Calculated properties

product complex of the gas-phase ligand exchange MoO2(acac)2 + Si2H6 → MoH(O)2(acac) + CH3C(O)CHC(CH3)OSiH2SiH3, singlet; acac: acetylacetonate by ωB97M-V//ωB97X-D3(BJ) (remark: not checked against measurements) => enthalpy at 298 K relative to the separated reactants 18.5 kJ/mol
reaction AlH2(Me-amd)* → AlH(Me-amd)* + H* on Al-terminated θ-CuAl2(001), Me-amd: N,N'-dimethylacetamidinate by RPBE//rev-vdW-DF2 => activation barrier from the adsorbed reactant 0.67 eV, energy of the transition state relative to the gas-phase reactant 0.02 eV
gas-phase dissociative ionization e⁻ + P(OEt) → P + OEt⁺ (rearranged) + 2 e⁻ by PBE0-D3(BJ)//ωB97X-D3(BJ) (remark: not checked against measurements) => thermochemical threshold energy at 0 K 9.62 eV
a-InGaZnO₄ at a low density of 4.75 g/cm³, O atom (bonded to 2 In and 1 Zn; 3.94 Å from the defect) at an O vacancy holding one H (charge +1; as H on metal; the missing O was bonded to 2 In and 1 Ga; nearest metals Ga at 1.7 Å, In at 2.0 Å, In at 2.4 Å, Ga at 3.3 Å and Zn at 3.8 Å) by LAK on r²SCAN geometries (remark: such values missed their lab check; a learned potential made the glass) => quadrupole coupling C_Q of ¹⁷O 4.07 MHz